VRu3 [#194]; r²SCAN; net magnetization: 0.1 μB per atom